With RPBE, we obtain for HfVCrGa$_{4}$ in P4/nmm (compare: elements) a V$_{0}$ (RPBE) of 15.59 Å³ per atom, a RPBE enthalpy of formation ΔH$_{f}$ at 0 K of -0.220 eV atom⁻¹ and a largest atomic magnetic moment calculated with the RPBE functional of 0.77 μB.
Calculations on the (010) surface of KNbO3 in Amm2 with r²SCAN+rVV10 yield a γ$_{surf}$ of 1.20 J/m^2.
With HSE06 hybrid DFT, we obtain for ZnBe$_{2}$O$_{3}$ in Cmc2$_{1}$ a computed VBM–CBM gap of 5.77 eV.
With r2SCAN meta-GGA, we obtain for TiNbNiSi$_{2}$ in Cm an E$_{form}$ of -0.70 eV atom⁻¹.
With learned potential, on a structure that it relaxed and DFT didn't, we obtain for the (0001) surface of Co2PtCu in P-3m1 a MLIP adsorption energy of C (MLIP-relaxed structure, no DFT relaxation) of 3.61 eV, an E$_{ads}$ of CH$_{3}$ (MLIP energy and geometry, no DFT relaxation) of 0.59 eV and an E$_{ads}$(C) − E$_{ads}$(CH$_{3}$) (ML potential energies and geometry, not DFT-relaxed) of 3.02 eV.
Calculations on hydrogen dissolved in Rh alloyed with 10 ppm Cu at 145 °C under +0.7 GPa with PBE with harmonic solubility and trapping (remark: positive pressure is hydrostatic tension) yield a base-10 logarithm of the apparent Sieverts coefficient in mol/(m³ Pa^½) of -2.87.
With r²SCAN+rVV10, we obtain for Cd$_{3}$Te$_{2}$Cl$_{2}$ in I2$_{1}$3 a density ρ of 5.55 g cm⁻³, an energy relative to competing phases of 75 meV atom⁻¹ and a cohesive energy of 2.49 eV atom⁻¹.
Calculations on Lu$_{2}$AcCu$_{3}$Si$_{3}$ in P$\bar{6}$m2 with r2SCAN meta-GGA yield a density ρ of 8.22 g cm⁻³, an energy relative to competing phases of -2 meV atom⁻¹, a cohesive energy of 4.86 eV atom⁻¹ and a N(E$_{F}$) of 0.29 per eV per atom.